Simulation summary

[DFT-r2SCAN] cubic Sc2O3, iridium-for-scandium substitution, on the 8a site with 6 O neighbours at a mean 2.12 Å (remark: the spin is unsure): local moment on the Ir atom (charge +3, in its PAW sphere) = 1.59 μB, local moment on the Ir atom (charge +2, in its PAW sphere) = 1.24 μB, local moment on the Ir atom (charge +1, in its PAW sphere) = 0.71 μB, local moment on the Ir atom (charge -3, in its PAW sphere) = 0.84 μB
[DFT-r2SCAN] ordered Mg0.125Zn0.875Se in F-43m, iridium-for-zinc substitution, an ordered alloy, on the 4b site with 4 Se neighbours at a mean 2.47 Å (remark: the spin is unsure): local moment on the Ir atom (charge 0, in its PAW sphere) = 1.80 μB, local moment on the Ir atom (charge -1, in its PAW sphere) = 1.32 μB